Task: estimate the PBE+D3(BJ) result for Mo3ReS8 in No. 187 ((0001)-plane biaxial strain: -1%).
Answer: theoretical Eg 0.0 eV

Task: estimate the DFT-PBEsol result for CuIn2GeO6 in No. 187 ((0001)-plane biaxial strain: +1.2%).
Answer: atomic volume 12 A^3/atom

Task: estimate the Stillinger-Weber (force field) result for Zn3SeTe2 in No. 156 (remark: without LO-TO splitting).
Answer: highest optical phonon frequency at Γ 309 cm-1

Task: estimate the GW (G0W0 from PBE) result for Hf3ZrS8 in No. 115.
Answer: theoretical Eg 1.3 eV